Formula  Case  Method  Remark  Most stable charge state over the full Si bandgap [e]
O vacancy with added NH near the interface of SiO2 on Si(001) (model 2)  Si side of interface 1, d = 0.8 Å  hybrid DFT (HSE06)  one site in one model; shallow levels aren't counted  0.00